the third transition state in the aqueous cleavage of the Sc-O bond of ScF2(H2O)-OSc(OH)2(H2O) (a cluster model of Sc2O3) by F⁻, 3 further explicit waters, etchant at 1 mol/L, a path on which the metal first binds the new group; at this point: Sc-O breaks; B3LYP-D4/C-PCM; d(Sc–O) for the bond to the leaving group: 2.850 Å; imaginary frequency (absolute value): 70 cm-1
SiH4* → SiH3* + H* step on Ni-terminated δ-Ni2Si(100), indexed with b < a < c, at an Cl precoverage of 5.7 nm⁻², slab cell with a surface area of 1.05 nm²; harmonic transition-state theory on r2SCAN+rVV10//rev-vdW-DF2 (remark: the same calculation in rev-vdW-DF2 missed its lab check on clean surfaces' barriers); log10(kf/s⁻¹) at 200 °C: 9.6; log10(kf/s⁻¹) at 300 °C: 10.3; log10(kf/s⁻¹) at 400 °C: 10.7; common logarithm of the rate constant of the back reaction in s⁻¹ per site, at 300 °C and unit coverages: 8.3; log10 of the reactive sticking probability at 300 °C, assuming no blocking by the layer: 0.0